reaction PFCl(g) + e⁻ → PCl(g) + F⁻(g) by ωB97M-V//ωB97X-D3(BJ) (remark: not checked against measurements) => thermochemical threshold at 0 K 1.59 eV
lone Bi ad-atom on Co(0001) by RPBE => nearest-neighbour distance to Co at the preferred adsorption site 2.64 Å, adatom height at the lowest-energy site, relative to the outermost atom of the clean surface 2.20 Å, Bader charge at the preferred adsorption site 0.16 e, Hirshfeld spin moment (absolute value) of the adsorbed atom at its global-minimum adsorption site 0.15 μ_B, hcp-hollow energy minus fcc-hollow energy -0.001 eV
reaction IrF6(g) + 3 H2O(g) → Ir(s) + 3/2 O2(g) + 6 HF(g) by CCSD(T) with measured sublimation enthalpies => ΔH_298K for the reaction -0.26 eV
layered hexagonal (held flat) Al0.83Sc0.17N with La on 12.5% of the cation sites, stress-free, one quasi-random Al34Sc8La6N48 cell by r2SCAN+rVV10 (remark: not checked against measurements) => E − Ewz 196.3 meV per formula unit
bare Si(100), with buckled dimers (p(2×2)), C atom (bonded to 3 H and O) of intact adsorbed MeOH, coverage 0.85 per nm² by r2SCAN ΔSCF on r2SCAN+rVV10 geometries (remark: not checked against measurements) => initial-state part of the C 1s shift (relative to C bonded to 3 H and O in gaseous MeOH) 2.21 eV
isolated neutral Tc–Ag atom pair, lowest electronic state found, head-on collision, by centre-of-mass energy by scalar-relativistic MP2 (remark: not checked against measurements) => distance of closest approach r0 at E = 1 eV 2.045 Å, distance of closest approach r0 at E = 3 eV 1.916 Å, distance of closest approach r0 at E = 100 eV 1.157 Å, distance of closest approach r0 at E = 300 eV 0.922 Å, distance of closest approach r0 at E = 1000 eV 0.695 Å
bixbyite In₂O₃, N replacing O (N_O), charge +3, spin 1, about C1 symmetry, nucleus: In with 5 O at 2.09 to 2.17 Å, 2.58 Å from the atom with the most spin by PBEsol on HSE06 geometries (remark: the isotropic part lacks core polarization) => A_iso(¹¹⁵In) -4.24 MHz, ¹¹⁵In dipolar hyperfine coupling T (A∥ = A_iso + 2T) 5.06 MHz
clean (110) surface of tungsten, MoCl5 adsorbed on a full inhibitor layer of trimethoxy(propyl)silane (bound by Si(nPr)(OMe)3 → SiC5H13O2* + CH2O* + ½ H2; 2.0 per nm²), less one molecule per cell,, 1.48 nm² cell by transition-state theory on rev-vdW-DF2//r2SCAN+rVV10 (remark: not checked against measurements; its electronic state is in doubt; the reference layer relaxed to a lower form; with estimated vibrations) => Arrhenius activation energy of molecular desorption at 400 °C 6.17 eV, decadic logarithm of the molecular desorption rate constant in s⁻¹ at 250 °C -40.7, decadic logarithm of the molecular desorption rate constant in s⁻¹ at 400 °C -27.5, decadic logarithm of the molecular desorption rate constant in s⁻¹ at 550 °C -19.1
4H-SiC(0001) surface with one OH bonded to each topmost Si atom, surface O atom (bonded to C and Si; 1.1 Å below the adsorbate-free surface's top heavy atom) beside reacted F2 (split into F (on Si) and HF (with H from the slab, with no bond to the surface)), coverage 1.02 per nm² by r2SCAN+rVV10 (remark: an idealized termination; other products may be lower) => oxygen–carbon bond length 1.47 Å, oxygen–silicon bond length 1.60 Å
the gas-phase reaction Mo(OEt)4 → Mo(OH)(OEt)3 + C2H4 by ωB97M(2)//PBE0-D3(BJ) (remark: not checked against measurements) => ΔH‡ (298 K), one step 257.2 kJ/mol
*N(CH₃)₂ → *CH₃NCH₂ + *H over Mo(321) by optB88-vdW//rev-vdW-DF2 (remark: not checked against measurements) => reaction energy E_rxn, non-interacting separate adsorbates -0.24 eV
surface reaction Ti(CH₃)₂Cl₂_ads + H_ads → Ti(CH₃)Cl₂_ads + CH₄_ads on Al-terminated Al₃Ti(110) by optB88-vdW//rev-vdW-DF2 (remark: the same calculation in rev-vdW-DF2 missed its lab check) => ΔE‡ from the separately adsorbed reactants 0.96 eV
0.25 ML O(hcp)/Ru(0001)-(2×2), C atom (bonded to H and 2 C, and to O of the surface) of intact adsorbed benzaldehyde, coverage 0.99 per nm² by r2SCAN on r2SCAN+rVV10 geometries (remark: a bond of the surface opens) => Bader charge on C in the ground state 0.51 e, final-state partial charge on C from Bader analysis, including the charge of the core hole -0.59 e, core-hole-induced increase in the adsorbate's Bader electron count (overestimates CT) 1.12
amorphous indium zinc oxide with an atomic In:Zn ratio of 5:1, O atom (bonded to 3 In and 1 Zn at 2.03 to 2.23 Å), defect-free, quenched sample 2 by LAK on r2SCAN geometries (remark: such values missed their lab check; a learned potential made the glass) => nuclear quadrupole coupling constant C_Q of ¹⁷O -1.04 MHz
wurtzite AlN with Lu on 8.33% of the cation sites, stress-free, one quasi-random Al44Lu4N48 cell, single domain by PBEsol (remark: not checked against measurements) => C11 342 GPa, C12 137 GPa, C13 116 GPa, C33 303 GPa, C44 103 GPa
S-substituted amorphous InGaZnO₄ (0.9 O/nm² replaced, initially bare surface), reaction O(surface) + H2S(g) → S(surface) + H2O(g), 1.16 nm² cell by rev-vdW-DF2//r2SCAN+rVV10 (remark: not checked against measurements; one patch of a glass that a learned potential made) => integral reaction energy at this coverage, averaged from zero coverage -1.37 eV
near-interface regular oxygen atom, a-Al₂O₃ on a-InGa₃Zn₂O₈, 5.2 Å into the amorphous Al2O3 from interface 1, total charge +1, reaction: O-H → H on another O, sought towards the channel's middle by r2SCAN + harmonic transition-state theory (remark: one path at one site in one model; only H's modes are counted; no tunnelling; not checked against measurements) => factor by which the reverse reaction is faster with hydrogen than with deuterium at 125 °C 3.3, factor by which the reverse reaction is faster with hydrogen than with deuterium at 400 °C 2.2
asymmetric 76° grain boundary (-1 -5 2)/(-1 1 0) in C49 ZrSi2 by PBEsol + Landauer transport (remark: the same calculation in r2SCAN missed its lab check on pure metals' clean boundaries) => area-specific resistance 4.54 fΩ m², electron reflection coefficient R (mean), (1̄ 5̄ 2) side incidence 61.4 %, electron reflection coefficient R (mean), (1̄ 1 0) side incidence 59.2 %, ballistic Landauer conductance per unit area 0.1328 ×10¹⁵ S/m²
the aqueous cleavage of the In-O bond of In(OH)2(H2O)-OIn(OH)2(H2O) (a cluster model of In2O3) by HF2⁻ with NH4⁺, 3 further explicit waters, etchant at 1 mol/L, its parts already together, a path on which the metal first binds the new group by ωB97M-V/SMD//B3LYP-D4 (remark: this method missed its lab check; rough, as its top isn't a saddle; the metal has fewer neighbors than in many solids, so may react far more easily than its film; the metal may hold too few waters; ωB97M-V's barriers on metals are below measured ones; forms with a further bridge, which can be much lower, were left out) => gas-phase electronic energy component of the Gibbs free energy of activation at 25 °C 103.8 kJ/mol, implicit solvation contribution to the free energy barrier at 25 °C -55.7 kJ/mol, ΔZPE term of the free-energy barrier ΔG‡ at 25 °C 2.2 kJ/mol, thermal enthalpy term in the activation free energy at 25 °C 0.0 kJ/mol, entropic contribution (−TΔS‡) to the Gibbs free energy of activation at 25 °C -2.7 kJ/mol
monoclinic HfO₂(1̄11) hydroxylated to 2.3 bridged and 2.3 terminal OH groups/nm², Cl atom (bonded to Si, and to Hf of the surface; Cl-Si 2.14 Å, Cl-surface Hf 2.99 Å) of intact adsorbed Si(nPr)Cl3, coverage 0.76 per nm² by r2SCAN ΔSCF on r2SCAN+rVV10 geometries (remark: its lab check passed, but had no case like this; at best metastable, as a reacted form is lower) => binding energy Eb of the chlorine 2p3/2 level with respect to the vacuum level of the surface without adsorbates (calibrated to one measured line) 204.91 eV
initially unpassivated copper (110) surface with bromine adsorbed to an areal density of 8.4 atoms/nm², reaction 1/2 Br2(g) → Br(surface), 0.72 nm² cell by r2SCAN+rVV10 (remark: this method missed its lab check) => integral reaction energy at this coverage, averaged from zero coverage -2.11 eV, mean differential reaction energy over the coverage step from 5.6 per nm² to this coverage -1.53 eV
reaction SiN* → N* + Si* on Si-terminated MnP-type RhSi(011) (axes b < a < c) by RPBE//rev-vdW-DF2 (remark: not checked against measurements) => reaction energy E_rxn, non-interacting separate adsorbates 0.65 eV
isolated neutral Ca–Ga atom pair, lowest electronic state found, the interaction energy over the bare nuclei's repulsion by scalar-relativistic r2SCAN (remark: not checked against measurements) => screening function of the repulsive pair potential at 0.5 Å 0.0642, screening function of the repulsive pair potential at 0.6 Å 0.0412, screening function of the repulsive pair potential at 0.7 Å 0.0280, screening function of the repulsive pair potential at 0.8 Å 0.0200, screening function of the repulsive pair potential at 0.9 Å 0.0147, screening function of the repulsive pair potential at 1 Å 0.0109
V_O–H complex near the a-SiO₂/a-InGaZnO₄ interface, model 2, 3.2 Å into the amorphous InGaZnO4 from interface 1 by HSE06 (remark: one site in one model; the passivant doesn't stay bonded at the defect; includes a wider rearrangement of the stack; an unsure charge correction; not checked against measurements) => E_bind of H (isolated-atom reference, positive = stable against loss of the atom), EF at the amorphous InGaZnO₄ CBM 3.53 eV